DFT results

According to r2SCAN + T-matrix and Boltzmann transport, an O substitutional on As in cubic BAs (+1 charge state, O displaced from the lattice site on relaxation, without phonon–carrier scattering) (remark: this method missed its lab check on dopants that give free carriers; rough, as it's largely extrapolated to long waves) has a phononic thermal conductivity at 300 K with 1 × 10²¹ defects per cubic centimetre of 33.0 W/(m·K). At the r2SCAN+rVV10 level, a single Ru adatom on O-covered Cu(111) (θ_O = 0.25 ML) (remark: this method missed its lab check on metal adatoms; the adatom is metastable, as it's lower once it enters or rearranges the surface; the added element's arrangement is assumed) shows an adsorption energy referenced to the isolated gas-phase atom (negative if bound) of -5.045 eV. At the r2SCAN+rVV10 level, single Sb atom on freestanding monolayer 1H-WS2 with an O_S substitutional defect in the upper face (in its adsorbed configuration, reached from the upper face) (remark: this method missed its lab check) shows a height above the mid-plane of the sheet of 4.16 Å. According to r2SCAN, a Sn substitutional on Zr in monoclinic ZrO2 (defect charge of -2) has an average partial charge from Bader analysis of 4 zirconium atoms 3.5 Å away from the defect center of 2.65 e, an average partial charge from Bader analysis of 2 zirconium atoms 3.6 Å away from the defect center of 2.65 e, an O Bader charge (one atom, 3.6 Å from the defect center) of -1.31 e, a Zr Bader charge (one atom, 3.9 Å from the defect center) of 2.63 e, an O Bader charge (one atom, 4.4 Å from the defect center) of -1.30 e and an O Bader charge (one atom, 4.5 Å from the defect center) of -1.36 e. According to LC-ωPBE-D3(BJ)/SMD//B3LYP-D4, the aqueous cleavage of the Ge-Ge bond of GeH2(GeH3)-GeH3 (a cluster model of germanium) by water (3 further explicit waters, in pure water, direct path with no adduct) (remark: this method missed its lab check; the change with temperature is unreliable; rough, as its top isn't a saddle; ωB97M-V's barriers for Ge and SiGe are far above those from measured etch rates) has a decadic logarithm of the Eyring–Polanyi rate per bond in s⁻¹ at 80 °C in neat water of -15.7 and a decadic logarithm of the Eyring–Polanyi rate per bond in s⁻¹ at 160 °C in neat water of -11.7. According to PBEsol, migration of the Ti interstitial in CuAu-type GaInAs2 (an ordered alloy, path: the lowest for long-range travel within one plane, charge +2) (remark: a rival form or path lies close; not checked against measurements) has a lowest principal component of the activation elastic dipole tensor, transition state minus the orientation average of the ground state (positive if the crystal expands) of 3.1 eV, a middle principal value of the elastic dipole difference between the transition state and the orientational average of the ground state, positive for expansion of 5.4 eV and a largest principal value of the saddle-point elastic dipole tensor relative to the orientationally averaged ground-state dipole tensor (positive for lattice expansion) of 6.3 eV. According to PBEsol on r2SCAN geometries, vacancy-mediated migration of Ge in MoSi2 (I4/mmm) (substitutional on the Si site, paired with V_Si) (remark: not checked against measurements; may not be converged with the cell's size) has an impurity–vacancy binding energy (positive if attractive) of 0.19 eV. According to rev-vdW-DF2, a stack of α-In2Se3-type Ga2Se3 (fourfold side up), α-In2Se3-type Ga2Se3 (fourfold side down) and α-In2Se3-type Ga2Se3 (fourfold side down) (bottom to top) in AcBbA BaAcB AbBcA stacking (stacking sequence read from the bottom up, capital letters denote anions) (remark: not checked against measurements; rough, as the gap is nearly or fully closed) has a difference in mean electrostatic potential at the atomic sites (layer 2 minus layer 1, counted from the bottom) of 108.1 mV and a difference in mean electrostatic potential at the atomic sites (layer 3 minus layer 2, counted from the bottom) of -792.4 mV. According to scalar-relativistic r2SCAN, an isolated neutral Cl–Rh atom pair (lowest-lying state found, unrestricted orbitals) has a difference between the numbers of majority- and minority-spin electrons at 0.25 Å of 2, a difference between the numbers of majority- and minority-spin electrons at 0.3 Å of 4, a difference between the numbers of majority- and minority-spin electrons at 0.35 Å of 2, a difference between the numbers of majority- and minority-spin electrons at 0.4 Å of 0.00, a difference between the numbers of majority- and minority-spin electrons at 0.45 Å of 0.00 and a difference between the numbers of majority- and minority-spin electrons at 0.5 Å of 0.00. At the r2SCAN ΔSCF level, an In atom (neighbours O at 2.01, 2.02, 2.13, 2.30 and 2.46 Å; nearest metal Zn at 3.18 Å; 3.83 Å from the defect) at interstitial H (charge +1; as a hydroxyl; nearest metals Ga at 2.3 Å, Ga at 2.7 Å, In at 2.8 Å, Zn at 2.9 Å and In at 3.0 Å) in amorphous InGaZnO4 (cooled at 3 K/ps) (remark: not checked against measurements; a learned potential made the glass; includes a lasting rearrangement of the glass; without the cell's charged background, about 0.2 eV higher per unit of positive charge) shows an EB(In 3d) − ⟨EB(In 3d, defect-free film)⟩ of 0.02 eV. At the r2SCAN level, Al (Fm-3m) (under equibiaxial tensile strain in the (100) plane, relaxed along the normal) shows a separation r(Al–Al) of the neighboring atoms pulled apart most when biaxially strained by 9% of 3.074 Å, a separation r(Al–Al) of the neighboring atoms pulled apart most when biaxially strained by 9.5% of 3.088 Å and a separation r(Al–Al) of the neighboring atoms pulled apart most when biaxially strained by 10% of 3.102 Å. According to B3LYP-D4/C-PCM, the second transition state in the aqueous cleavage of the Ti-N bond of Ti(OH)3-NH2 (a cluster model of the oxidised surface of a nitride of Ti) by HCl (3 further explicit waters, etchant at 1 mol/L, its parts already together, a path on which the metal first binds the new group; at this point: 2 H transfers) has a Ti–N_LG distance (LG: leaving group) of 1.992 Å and a magnitude of the imaginary vibrational frequency of 772 1/cm. According to harmonic transition-state theory on rev-vdW-DF2, *MoOCl2 → *MoOCl + *Cl over Mo(321) (remark: this method missed its lab check on barriers; no saddle, as the path falls straight to the products) has a base-10 logarithm of the forward reaction rate constant in s⁻¹ at 200 °C of 13.0, a base-10 logarithm of the forward reaction rate constant in s⁻¹ at 300 °C of 13.0, a base-10 logarithm of the forward reaction rate constant in s⁻¹ at 400 °C of 12.9 and a log10 of the backward rate constant in site⁻¹ s⁻¹ at 300 °C and unit coverages of 6.9. According to HISS, a defect pair of interstitial H and a C substitutional on Si in beta-Si3N4 (total magnetic moment 0 μB for q = +1 and 1 μB for q = 0) (remark: one charge is never the lowest (negative U); such values missed their lab check) has an energy released on relaxing charge state +1 from the equilibrium geometry of charge state 0 to its own of 1.30 eV and an energy released on relaxing charge state 0 from the equilibrium geometry of charge state +1 to its own of 1.08 eV. At the LDA level, Zn/Hf co-substituted wurtzite GaN with cation-site fractions of 16.7% Zn and 16.7% Hf (single-domain (0001) epitaxial film, -2% biaxial strain, alloy modeled by one Ga32Zn8Hf8N48 SQS) (remark: not checked against measurements) shows a piezoelectric coefficient e33 of 1.01 C m⁻², a piezoelectric coefficient e31 of -0.66 C m⁻², a piezoelectric coefficient e15 of -0.40 C m⁻² and a substrate-clamped piezoelectric coefficient (e31,f) of -1.06 C m⁻². At the HSE06-D3(BJ)//r2SCAN+rVV10 level, the etch step (*Si)Ge(OH)3 + H2O(g) → *SiH + Ge(OH)4(g) (H2O breaking the last Ge-Si back bond) on Si(111) capped by a monolayer of H, one on each topmost Si (cell area 1.15 nm²) (remark: not checked against measurements) shows an adsorption energy of the unreacted molecule (negative = exothermic) of -0.46 eV, an energy of reaction between the separated reactants and the separated products of 0.43 eV, a reaction energy from the separated reactants to the adsorbed products, before desorption of 0.12 eV and a ΔE_des of the gaseous product of 0.31 eV. According to PBEsol on r2SCAN geometries, Ge replacing Nb at the peak of the γ-surface path for a 1/2[1-11] displacement on (110) in Nb (Im-3m) (remark: not checked against measurements) has a segregation energy at the site closest to the fault plane (negative = bound) of -0.133 eV. At the harmonic transition-state theory on rev-vdW-DF2 level, the reaction AlH(Cp)* → Al(Cp)* + H* on Al/Co-terminated CoAl(110) (remark: this method missed its lab check on barriers) shows a base-10 logarithm of the forward reaction rate constant in s⁻¹ at 200 °C of 12.9, a base-10 logarithm of the forward reaction rate constant in s⁻¹ at 300 °C of 12.9, a base-10 logarithm of the forward reaction rate constant in s⁻¹ at 400 °C of 12.9 and a log10 of the backward rate constant in site⁻¹ s⁻¹ at 300 °C and unit coverages of 8.1. At the PBEsol + Landauer transport level, interstitial C at an asymmetric Σ75 (3 -4 0)/(2 -11 10) GB in fcc Ir, 52.2° (site ranked 1 of 160 by stability with a machine-learned interatomic potential (1 = most stable), 0.9 solute atoms/nm²) (remark: the same calculation in r2SCAN missed its lab check on pure metals' clean boundaries) shows a solute-induced increase in specific grain boundary resistance of 0.021 fΩ m², a resistance-area product of 0.594 fΩ m², a mean electron reflectance with the (3 -4 0) grain as the incident side of 55.2 %, a mean electron reflectance with the (2 -11 10) grain as the incident side of 54.5 % and a G/A (Landauer) of 0.9234 ×10¹⁵ S/m². According to LDA, Ca-substituted polar orthorhombic HfO2 with Ca on 3.12% of cation sites and 1.56% of the O sites vacant to compensate it (Hf31CaO63 SQS supercell, one configuration, matched to the polar phase's (001) plane at -3% biaxial strain, own lowest-energy orientation) (remark: not checked against measurements) has a calculated band gap (counting any defect levels) of 3.59 eV. At the r2SCAN ΔSCF on HSE06 geometries level, a C atom (bonded to 3 Si at 1.88 Å; 0.0 Å from the defect's centre; 0.4 Å into the amorphous SiO2 from the interface at the Si face (0001) of 4H-SiC) at a C dangling bond (backed by three Si, a C adatom on the hollow site) (charge -1; 0.4 Å into the amorphous SiO2 from the interface at the Si face (0001) of 4H-SiC) in a stack of SiO2 on the {0001} faces of 4H-SiC (structural model 4) (remark: atoms' shifts narrowly missed their lab check; one small model of the interface) shows an EB(C 1s, with defect) − EB(C 1s, same atom without defect) of -1.94 eV. According to r2SCAN ΔSCF on r2SCAN+rVV10 geometries, a Cl atom (bonded to 2 Al of the surface) of reacted HfCl4 (split into Cl3Hf (on F and O) and Cl (on Al)) on F/a-Al2O3 at 7.2 F atoms nm⁻² (adsorbed at a surface density of 0.90 × 10¹⁴ per cm²) (remark: not checked against measurements; one small patch, and a learned potential made the glass; the surface is metastable, as it has a lower form; other products may be lower) has a Cl 2p3/2 core-level shift with respect to Hf-bound Cl in gaseous HfCl4 of -0.34 eV, an initial-state component of the Cl 2p3/2 binding energy shift with respect to Cl bound to Hf in gaseous HfCl4 of 0.43 eV and a screening contribution to the Cl 2p3/2 binding energy shift with respect to Cl bound to Hf in gaseous HfCl4 of -0.77 eV. At the r2SCAN+rVV10 level, single Fe atom on freestanding 1H-WSe2 monolayer with two adjacent Se column vacancies (four Se atoms missing) (remark: this method missed its lab check) shows an Eb at the lowest-energy site, relative to the free atom (positive = bound) of 4.22 eV, a transition-state energy relative to the isolated atom, for passage through the sheet of -3.07 eV, an adsorption energy at the most stable site relative to bulk Fe, negative if more stable than the bulk of 0.66 eV, a relative energy of the pass-through transition state (zero: Fe atom in its bulk) of 1.82 eV, an energy relative to an adatom on the pristine sheet at its deepest site of -2.93 eV and a transition-state energy for passing through the sheet, relative to an adatom on the pristine sheet of -1.78 eV. At the HSE06 level, F on O's site next to Sn on Si's site in α-quartz SiO2 (P3221) (charge 0, spin 1/2, about C1 symmetry, nucleus: O with 2 Si at 1.62 to 1.63 Å, 3.15 Å from the atom with the most spin) shows a site-projected net spin of p character (PAW sphere) of 0.014 electrons. According to rev-vdW-DF2, the reaction Rh(C2H4)2(acac)* + H* → Rh(C2H4)2* + Hacac* on Rh(211) (Hacac: acetylacetone (enol), acac: acetylacetonate) (remark: this method puts whole depositions too far uphill; a pose with a barely broken bond is lower) has a reaction energy E_rxn, non-interacting separate adsorbates of -1.16 eV. At the r2SCAN level, Al-site Mo at the [1-10] symmetric tilt Σ3 (112) grain boundary in CsCl-type NiAl (one segregated atom for every 0.80 nm² of boundary) (remark: not checked against measurements) shows a min E_seg vs. substitutional solute in bulk NiAl (E_seg < 0: segregation favored) of -0.27 eV. At the HSE06 level, the tetragonal polymorph of ZrO2 (P42/nmc) with 6.25% of its cation sites taken by Al and 6.25% by V (fully relaxed Zr28Al2V2O64 supercell, one special quasi-random structure) (remark: not checked against measurements; the tetragonal cell is distorted, and is tetragonal only on average) shows an orientationally averaged ε∞ of 4.65. According to CCSD(T)//ωB97X-D3(BJ), gaseous ScI (name: scandium monoiodide) (remark: not checked against measurements; a ground state's spin is unsure; probably a little low, as the bonds to iodine come out too short) has a vertical EA of 1.37 eV. According to HSE06+rVV10 on r2SCAN+rVV10 geometries, single vanadium adatom on suspended monolayer MoS2 (1H polytype) without defects (remark: the same calculation in r2SCAN+rVV10 missed its lab check) has an Eb at the lowest-energy site, relative to the free atom (positive = bound) of 2.01 eV and a transition-state energy relative to the isolated atom, for passage through the sheet of 0.47 eV. At the r2SCAN+rVV10 with HSE06 band edges level, Li on Mo's site in 2H-MoS2 (P63/mmc) shows an acceptor level (0/-1) above Ev of 0.29 eV and an acceptor level (0/-1) below Ec of 1.19 eV. At the transition-state theory on r2SCAN-D4//PBE0-D3(BJ) level, the gas-phase reaction Sn(hmds)2 + NH3 → Sn(NH2)(hmds) + SiMe3(NHSiMe3) (hmds: bis(trimethylsilyl)amido) (remark: not checked against measurements; the saddle lies below the separated products; the barrier from the reactants' complex may be much higher) shows a log10 of the effective first-order rate constant in s⁻¹ for 100 Pa of coreactant at 200 °C of 2.2, a log10 of the effective first-order rate constant in s⁻¹ for 100 Pa of coreactant at 300 °C of 2.2 and a log10 of the effective first-order rate constant in s⁻¹ for 100 Pa of coreactant at 400 °C of 2.2. According to one-shot HSE06 on r2SCAN+rVV10 orbitals and geometries, a freestanding Ga2O3 membrane with (-201) faces and 6 cation layers, taken from the β polymorph (C2/m) (hkl for a 12.2 × 3.0 × 5.8 Å cell, 2×1 in-plane cell, +2 HCl per face per 45 Å²) (remark: not checked against measurements; sensitive to the arrangement of H; the k-mesh can miss a band edge) has an average bulk-based EA of the two surfaces of 5.41 eV.